O on N's site next to a vacancy of Ga in wurtzite GaN in P63mc (charge +1, spin 3/2, about Cs symmetry, nucleus: Ga with 4 N at 1.93 to 1.94 Å, 1.93 Å from the atom with the most spin, mean of 2 alike, the lower in isotropic coupling's size of 2 such) was studied in r2SCAN on HSE06 geometries (remark: a state with opposed spins is lower; the ground state is unsure), where its ⁶⁹Ga quadrupolar coupling constant C_Q equals 9.77 MHz and its Voronoi spin population of the atom equals -0.006 electrons.